Computed values

Calculations on monoclinic MgBe2Se3 in Cc with an optimally tuned hybrid with spin-orbit coupling yield a computed VBM–CBM gap of 4.25 eV.
Calculations on orthorhombic LiSc4Ge4 in Pnma with DFT-r2SCAN yield a formation energy from the elements of -0.86 eV per atom.
With HSE06+D3, we obtain for rhombohedral Ba2TeI2 in R-3m a computed VBM–CBM gap of 3.32 eV.
Calculations on trigonal potassium sulphite in P-3m1 with AMSET without the carriers' screening of phonons (r2SCAN's bands fitted to HSE06's, with spin-orbit coupling) yield a fraction of electron scattering due to polar phonons in the pure crystal at 600 K of 95 %, a ratio of the maximum n-type power factor along the best axis to the worst-axis power factor at the same carrier concentration (AMSET, 600 K) of 1.5, a peak n-type thermoelectric power factor S²σ at 600 K along the most favorable axis, from AMSET of 1.3 μW/(cm K²), an n-type electrical conductivity from AMSET at a carrier density of 10¹⁹ cm⁻³ and T = 600 K of 0.00 S/cm and an electron mobility at n = 10¹⁹ cm⁻³ and 600 K (AMSET) of 0.0 cm²/Vs.